Relaxed structures from a DFT study of Ru on Si's site at the Lomer edge dislocation in Si (Fd-3m)

They can include metastable forms and reference structures, such as a clean host or a free molecule. Learned potentials proposed many of the starting structures, and made any amorphous part.

The defect in the dipole's cell (RuSi559, charge +2), relaxed in r2SCAN:
560
Lattice="19.118 -19.3038 -1.9265 19.1181 19.3038 1.9234 0 0 15.3992" pbc="T T T"
Si 19.15 -17.243 -0.002
Si 21.18 -15.865 -0.003
Si 17.316 -15.847 -0.004
Si 15.88 -11.681 -0.002
Si 19.614 -11.741 -0.003
Si 23.459 -11.731 -0.004
Si 12.088 -11.601 -0.001
Si 25.442 -10.369 -0.004
Si 14.015 -10.323 -0.002
Si 17.77 -10.318 -0.004
Si 21.54 -10.346 -0.004
Si 8.268 -6.462 0
Si 12.109 -6.465 -0.001
Si 15.814 -6.314 -0.003
Si 19.529 -6.187 -0.004
Si 23.397 -6.165 -0.005
Si 27.353 -6.04 -0.005
Si 31.276 -6.041 -0.004
Si 10.191 -5.228 0
Si 6.486 -5.009 0.001
Si 13.896 -5.014 -0.001
Si 17.574 -4.816 -0.003
Si 21.4 -4.799 -0.004
Si 25.294 -4.742 -0.005
Si 33.335 -4.744 -0.004
Si 29.316 -4.579 -0.005
Si 9.002 -1.232 0
Si 11.384 -1.234 0
Si 5.406 -0.755 0.001
Si 14.983 -0.756 -0.001
Si 1.532 -0.702 0.001
Si 18.867 -0.7 0.001
Si 35.895 -0.665 -0.002
Si 22.763 -0.647 0.009
Si 31.965 -0.564 -0.008
Si 26.724 -0.519 0.014
Si 18.832 -18.591 1.923
Si 17.548 -14.492 1.918
Si 21.376 -14.495 1.92
Si 19.506 -13.111 1.919
Si 23.381 -13.134 1.92
Si 15.794 -12.996 1.919
Si 10.186 -9.006 1.923
Si 14.028 -9.029 1.918
Si 17.775 -8.98 1.921
Si 21.545 -8.953 1.92
Si 25.445 -8.934 1.921
Si 29.311 -8.93 1.921
Si 8.258 -7.736 1.925
Si 12.121 -7.741 1.923
Si 15.877 -7.633 1.921
Si 19.623 -7.557 1.921
Si 23.466 -7.568 1.921
Si 27.375 -7.486 1.921
Si 10.191 -3.984 1.925
Si 6.583 -3.709 1.926
Si 13.8 -3.713 1.923
Si 17.385 -3.456 1.921
Si 21.225 -3.427 1.92
Si 25.178 -3.346 1.92
Si 33.462 -3.348 1.922
Si 29.324 -3.122 1.921
Si 8.505 -2.465 1.925
Si 11.88 -2.467 1.924
Si 4.982 -2.087 1.925
Si 15.404 -2.09 1.923
Si 19.207 -2.051 1.922
Si 23.08 -2.018 1.92
Si 35.561 -2.019 1.922
Si 27.078 -1.908 1.919
Si 31.566 -1.903 1.922
Si 7.931 1.904 1.924
Si 12.459 1.901 1.923
Si 3.916 2.029 1.924
Si 16.485 2.027 1.923
Ru 26.989 1.958 1.929
Si 20.398 2.068 1.922
Si 34.419 2.103 1.921
Si 24.291 2.152 1.92
Si 30.832 2.515 1.923
Si 10.193 3.117 1.923
Si 6.029 3.349 1.923
Si 14.363 3.345 1.924
Si 18.344 3.44 1.924
Si 22.233 3.49 1.923
Si 28.745 3.559 1.924
Si 32.798 3.728 1.921
Si 25.83 3.937 1.92
Si 8.252 7.484 1.923
Si 12.13 7.483 1.923
Si 16.039 7.57 1.923
Si 19.88 7.567 1.924
Si 23.601 7.648 1.923
Si 27.368 7.751 1.923
Si 10.191 8.925 1.923
Si 14.057 8.933 1.923
Si 17.955 8.959 1.924
Si 21.714 9.004 1.924
Si 25.454 9.026 1.923
Si 29.304 9.015 1.923
Si 23.678 13.007 1.924
Si 16.11 13.136 1.923
Si 19.972 13.118 1.924
Si 18.106 14.504 1.924
Si 21.921 14.5 1.924
Si 29.182 5.061 3.72
Si 19.187 -17.248 3.847
Si 21.202 -15.864 3.846
Si 17.37 -15.845 3.846
Si 15.876 -11.684 3.843
Si 19.612 -11.742 3.844
Si 23.458 -11.732 3.845
Si 12.064 -11.631 3.799
Si 25.442 -10.369 3.846
Si 13.997 -10.344 3.823
Si 17.766 -10.319 3.844
Si 21.538 -10.346 3.845
Si 12.11 -6.466 3.847
Si 15.814 -6.314 3.844
Si 19.529 -6.187 3.845
Si 23.398 -6.165 3.846
Si 27.353 -6.04 3.846
Si 31.276 -6.041 3.847
Si 10.192 -5.228 3.849
Si 13.896 -5.015 3.847
Si 17.574 -4.816 3.845
Si 21.4 -4.8 3.845
Si 25.295 -4.742 3.845
Si 33.335 -4.744 3.848
Si 29.316 -4.579 3.847
Si 9.002 -1.232 3.849
Si 11.385 -1.234 3.849
Si 5.406 -0.755 3.849
Si 14.984 -0.757 3.846
Si 1.533 -0.701 3.848
Si 18.867 -0.702 3.843
Si 35.895 -0.665 3.845
Si 22.766 -0.647 3.83
Si 26.726 -0.519 3.824
Si 7.54 0.555 3.849
Si 12.849 0.552 3.848
Si 3.593 0.675 3.849
Si 16.803 0.672 3.847
Si 20.697 0.714 3.844
Si 24.605 0.78 3.848
Si 34.077 0.757 3.848
Si 28.192 1.284 3.8
Si 10.191 4.576 3.848
Si 6.159 4.745 3.848
Si 14.223 4.741 3.848
Si 18.121 4.806 3.847
Si 32.982 5.02 3.84
Si 8.225 6.037 3.847
Si 12.156 6.035 3.847
Si 16.116 6.167 3.847
Si 19.984 6.197 3.846
Si 31.112 6.356 3.793
Si 17.955 10.35 3.849
Si 25.45 10.306 3.849
Si 14.058 10.367 3.848
Si 16.036 11.734 3.848
Si 12.13 11.817 3.848
Si 18.288 15.873 3.849
Si 22.116 15.855 3.849
Si 20.301 17.259 3.848
Si 10.197 -10.277 3.854
Si 8.269 -6.463 3.85
Si 6.487 -5.01 3.851
Si 31.968 -0.565 3.852
Si 30.544 1.241 3.855
Si 21.942 4.822 3.853
Si 25.596 5.104 3.892
Si 23.658 6.356 3.861
Si 27.412 6.5 3.865
Si 21.717 10.335 3.852
Si 23.607 11.695 3.85
Si 19.872 11.753 3.85
Si 18.837 -18.589 5.773
Si 17.569 -14.488 5.771
Si 21.386 -14.494 5.771
Si 19.519 -13.107 5.771
Si 23.387 -13.133 5.771
Si 15.816 -12.991 5.773
Si 10.195 -9.001 5.777
Si 14.021 -9.042 5.753
Si 17.774 -8.982 5.769
Si 21.543 -8.954 5.77
Si 25.445 -8.935 5.771
Si 29.311 -8.93 5.771
Si 8.261 -7.737 5.775
Si 12.127 -7.737 5.775
Si 15.87 -7.642 5.762
Si 19.621 -7.558 5.769
Si 23.465 -7.569 5.77
Si 27.374 -7.487 5.771
Si 10.192 -3.984 5.774
Si 6.583 -3.709 5.775
Si 13.801 -3.713 5.771
Si 17.385 -3.458 5.77
Si 21.228 -3.419 5.763
Si 25.182 -3.333 5.761
Si 33.463 -3.348 5.774
Si 29.323 -3.119 5.773
Si 8.506 -2.466 5.774
Si 11.881 -2.468 5.774
Si 4.982 -2.086 5.774
Si 15.405 -2.089 5.771
Si 19.206 -2.049 5.769
Si 23.083 -2.004 5.762
Si 35.56 -2.016 5.771
Si 27.088 -1.887 5.769
Si 31.567 -1.905 5.777
Si 7.934 1.903 5.773
Si 12.45 1.9 5.773
Si 3.93 2.027 5.773
Si 16.456 2.023 5.772
Si 20.32 2.051 5.77
Si 24.127 2.102 5.77
Si 34.505 2.095 5.77
Si 27.623 2.447 5.764
Si 30.993 2.489 5.776
Si 10.191 3.116 5.772
Si 6.036 3.349 5.773
Si 14.348 3.345 5.773
Si 18.304 3.435 5.772
Si 22.137 3.458 5.773
Si 25.723 3.73 5.768
Si 32.914 3.728 5.772
Si 29.288 3.991 5.752
Si 8.252 7.484 5.772
Si 12.13 7.482 5.772
Si 16.04 7.569 5.773
Si 19.882 7.564 5.774
Si 23.602 7.649 5.79
Si 27.386 7.769 5.785
Si 10.191 8.925 5.772
Si 14.057 8.932 5.772
Si 17.956 8.957 5.773
Si 21.713 9.004 5.781
Si 25.456 9.023 5.775
Si 23.678 13.007 5.775
Si 16.11 13.136 5.774
Si 19.972 13.119 5.775
Si 18.105 14.504 5.774
Si 21.922 14.5 5.774
Si 19.191 -17.247 7.698
Si 21.205 -15.863 7.696
Si 17.376 -15.842 7.697
Si 15.888 -11.678 7.698
Si 19.62 -11.738 7.697
Si 23.462 -11.731 7.696
Si 12.112 -11.568 7.699
Si 25.443 -10.368 7.696
Si 10.193 -10.284 7.7
Si 14.035 -10.3 7.698
Si 17.776 -10.314 7.697
Si 21.544 -10.343 7.697
Si 8.271 -6.463 7.699
Si 12.116 -6.464 7.699
Si 15.806 -6.329 7.695
Si 19.53 -6.186 7.692
Si 23.398 -6.161 7.692
Si 27.352 -6.039 7.696
Si 31.276 -6.041 7.696
Si 10.194 -5.229 7.699
Si 6.489 -5.01 7.7
Si 13.899 -5.012 7.697
Si 17.568 -4.824 7.694
Si 21.4 -4.795 7.69
Si 25.296 -4.736 7.69
Si 33.336 -4.744 7.698
Si 29.315 -4.58 7.697
Si 9.001 -1.233 7.699
Si 11.382 -1.236 7.699
Si 5.408 -0.755 7.699
Si 14.975 -0.759 7.696
Si 1.535 -0.702 7.699
Si 18.849 -0.708 7.695
Si 22.733 -0.662 7.693
Si 35.897 -0.665 7.697
Si 26.673 -0.552 7.698
Si 31.958 -0.547 7.696
Si 7.541 0.555 7.699
Si 12.843 0.552 7.698
Si 3.596 0.676 7.699
Si 16.79 0.671 7.697
Si 20.669 0.709 7.696
Si 24.548 0.767 7.696
Si 34.086 0.766 7.696
Si 28.125 1.236 7.702
Si 30.502 1.244 7.696
Si 10.191 4.575 7.698
Si 6.163 4.745 7.698
Si 14.219 4.741 7.698
Si 18.115 4.806 7.697
Si 21.931 4.814 7.697
Si 25.61 5.027 7.695
Si 33.01 5.024 7.697
Si 29.297 5.226 7.689
Si 8.227 6.038 7.698
Si 12.155 6.036 7.697
Si 16.113 6.167 7.698
Si 19.981 6.195 7.698
Si 23.683 6.315 7.699
Si 27.393 6.482 7.7
Si 31.216 6.463 7.691
Si 17.956 10.349 7.699
Si 21.717 10.336 7.705
Si 25.453 10.305 7.7
Si 14.058 10.366 7.698
Si 16.036 11.733 7.699
Si 23.609 11.694 7.7
Si 12.13 11.816 7.698
Si 19.871 11.753 7.701
Si 18.287 15.876 7.698
Si 22.116 15.856 7.699
Si 20.3 17.261 7.697
Si 18.838 -18.589 9.622
Si 17.569 -14.488 9.623
Si 21.386 -14.494 9.622
Si 19.519 -13.107 9.622
Si 23.387 -13.133 9.621
Si 15.815 -12.991 9.622
Si 10.195 -9.001 9.621
Si 14.023 -9.04 9.642
Si 17.776 -8.978 9.623
Si 21.546 -8.95 9.621
Si 25.445 -8.933 9.621
Si 29.311 -8.93 9.621
Si 8.261 -7.736 9.625
Si 12.127 -7.737 9.624
Si 15.872 -7.639 9.631
Si 19.624 -7.552 9.622
Si 23.468 -7.563 9.621
Si 27.374 -7.486 9.621
Si 10.191 -3.985 9.624
Si 6.583 -3.71 9.625
Si 13.799 -3.714 9.623
Si 17.379 -3.462 9.618
Si 21.218 -3.429 9.619
Si 25.167 -3.345 9.619
Si 33.46 -3.344 9.622
Si 29.318 -3.119 9.62
Si 8.505 -2.466 9.624
Si 11.879 -2.468 9.624
Si 4.982 -2.086 9.624
Si 15.401 -2.09 9.623
Si 19.198 -2.054 9.62
Si 23.067 -2.016 9.62
Si 35.561 -2.016 9.622
Si 27.067 -1.907 9.62
Si 31.564 -1.896 9.621
Si 7.935 1.903 9.623
Si 12.447 1.9 9.623
Si 3.932 2.027 9.624
Si 16.451 2.022 9.622
Si 20.312 2.051 9.621
Si 24.114 2.098 9.621
Si 34.512 2.098 9.621
Si 27.62 2.473 9.623
Si 30.995 2.475 9.623
Si 10.19 3.116 9.623
Si 6.037 3.349 9.623
Si 14.345 3.345 9.623
Si 18.298 3.436 9.623
Si 22.129 3.457 9.623
Si 25.709 3.729 9.622
Si 32.914 3.723 9.621
Si 29.305 3.988 9.622
Si 8.253 7.484 9.623
Si 12.13 7.482 9.623
Si 16.039 7.569 9.623
Si 19.88 7.563 9.623
Si 23.61 7.628 9.623
Si 27.377 7.754 9.622
Si 10.192 8.925 9.623
Si 14.058 8.932 9.623
Si 17.956 8.957 9.623
Si 21.722 8.991 9.624
Si 25.455 9.019 9.623
Si 23.679 13.008 9.624
Si 16.111 13.135 9.624
Si 19.971 13.122 9.623
Si 18.104 14.506 9.623
Si 21.922 14.501 9.623
Si 19.187 -17.248 11.548
Si 21.202 -15.864 11.547
Si 17.37 -15.845 11.547
Si 19.612 -11.74 11.548
Si 23.458 -11.731 11.547
Si 25.441 -10.369 11.546
Si 10.198 -10.277 11.546
Si 17.767 -10.317 11.547
Si 21.539 -10.345 11.546
Si 8.269 -6.462 11.549
Si 15.815 -6.313 11.55
Si 19.531 -6.184 11.548
Si 23.399 -6.161 11.549
Si 27.353 -6.039 11.545
Si 31.276 -6.041 11.545
Si 10.192 -5.228 11.55
Si 6.487 -5.009 11.55
Si 13.896 -5.014 11.549
Si 17.575 -4.814 11.548
Si 21.402 -4.795 11.549
Si 25.297 -4.735 11.55
Si 33.336 -4.744 11.545
Si 29.315 -4.58 11.544
Si 9.001 -1.233 11.549
Si 11.382 -1.235 11.549
Si 5.408 -0.755 11.55
Si 14.975 -0.759 11.547
Si 1.536 -0.702 11.55
Si 18.848 -0.709 11.545
Si 22.732 -0.663 11.546
Si 35.897 -0.665 11.547
Si 26.673 -0.553 11.542
Si 31.958 -0.548 11.547
Si 7.541 0.554 11.549
Si 12.843 0.552 11.548
Si 3.596 0.676 11.549
Si 16.79 0.671 11.548
Si 20.669 0.709 11.546
Si 24.548 0.767 11.547
Si 34.086 0.766 11.545
Si 28.125 1.235 11.543
Si 30.502 1.244 11.55
Si 10.191 4.575 11.548
Si 6.163 4.745 11.548
Si 14.219 4.741 11.548
Si 18.115 4.806 11.548
Si 21.931 4.814 11.547
Si 25.61 5.027 11.548
Si 33.009 5.023 11.546
Si 8.227 6.037 11.548
Si 12.155 6.035 11.548
Si 16.113 6.167 11.548
Si 19.98 6.195 11.549
Si 23.683 6.315 11.548
Si 27.393 6.481 11.546
Si 17.956 10.348 11.548
Si 21.717 10.336 11.543
Si 25.453 10.306 11.546
Si 14.058 10.366 11.548
Si 16.037 11.732 11.548
Si 23.609 11.695 11.548
Si 12.131 11.815 11.547
Si 19.871 11.753 11.546
Si 18.287 15.875 11.549
Si 22.116 15.856 11.548
Si 20.301 17.26 11.547
Si 15.876 -11.683 11.551
Si 12.066 -11.631 11.598
Si 13.998 -10.342 11.572
Si 12.11 -6.466 11.55
Si 29.297 5.226 11.554
Si 31.216 6.463 11.553
Si 18.831 -18.591 13.472
Si 17.549 -14.491 13.475
Si 21.376 -14.494 13.472
Si 19.506 -13.11 13.472
Si 23.381 -13.134 13.471
Si 15.794 -12.995 13.475
Si 10.186 -9.006 13.476
Si 14.028 -9.028 13.477
Si 17.775 -8.98 13.471
Si 21.544 -8.953 13.471
Si 25.445 -8.934 13.471
Si 29.311 -8.93 13.47
Si 8.258 -7.736 13.475
Si 12.121 -7.741 13.475
Si 15.877 -7.633 13.473
Si 19.622 -7.557 13.471
Si 23.465 -7.569 13.47
Si 27.374 -7.487 13.47
Si 10.191 -3.983 13.474
Si 6.582 -3.709 13.475
Si 13.8 -3.712 13.474
Si 17.386 -3.454 13.473
Si 21.228 -3.419 13.476
Si 25.181 -3.333 13.478
Si 33.463 -3.348 13.469
Si 29.323 -3.12 13.468
Si 8.504 -2.465 13.474
Si 11.88 -2.467 13.475
Si 4.982 -2.086 13.475
Si 15.404 -2.089 13.473
Si 19.207 -2.046 13.474
Si 23.082 -2.005 13.478
Si 35.56 -2.017 13.472
Si 27.087 -1.889 13.47
Si 31.566 -1.905 13.466
Si 7.934 1.903 13.474
Si 12.449 1.9 13.474
Si 3.93 2.027 13.474
Si 16.456 2.023 13.473
Si 20.319 2.051 13.472
Si 24.126 2.102 13.472
Si 34.505 2.095 13.472
Si 27.623 2.448 13.481
Si 30.992 2.488 13.471
Si 10.191 3.116 13.473
Si 6.036 3.349 13.473
Si 14.348 3.345 13.474
Si 18.303 3.436 13.474
Si 22.136 3.457 13.473
Si 25.723 3.73 13.475
Si 32.913 3.727 13.472
Si 29.288 3.991 13.492
Si 8.252 7.484 13.473
Si 12.13 7.482 13.473
Si 16.04 7.569 13.473
Si 19.882 7.564 13.473
Si 23.602 7.649 13.456
Si 27.386 7.768 13.46
Si 10.191 8.925 13.473
Si 14.058 8.932 13.473
Si 17.956 8.957 13.474
Si 21.714 9.004 13.467
Si 25.457 9.023 13.472
Si 23.678 13.007 13.473
Si 16.111 13.136 13.472
Si 19.972 13.119 13.472
Si 18.105 14.504 13.473
Si 21.921 14.5 13.473
Si 25.596 5.105 15.349
Si 7.539 0.555 15.399
Si 12.848 0.552 15.398
Si 3.592 0.675 15.398
Si 16.802 0.672 15.398
Si 20.696 0.715 15.399
Si 24.602 0.778 15.394
Si 34.076 0.757 15.393
Si 30.538 1.24 15.392
Si 28.184 1.287 15.45
Si 10.191 4.576 15.398
Si 6.159 4.745 15.398
Si 14.223 4.742 15.399
Si 18.121 4.806 15.399
Si 21.942 4.821 15.391
Si 32.983 5.021 15.402
Si 8.225 6.037 15.398
Si 12.156 6.035 15.398
Si 16.116 6.167 15.399
Si 19.984 6.197 15.401
Si 23.658 6.356 15.386
Si 27.414 6.499 15.381
Si 17.955 10.35 15.397
Si 21.718 10.335 15.396
Si 25.45 10.306 15.397
Si 14.058 10.367 15.397
Si 16.036 11.734 15.397
Si 23.607 11.695 15.398
Si 12.13 11.816 15.397
Si 19.872 11.753 15.397
Si 18.287 15.874 15.398
Si 22.115 15.855 15.399
Si 20.3 17.26 15.398
Si 29.183 5.059 15.525
Si 31.112 6.357 15.451
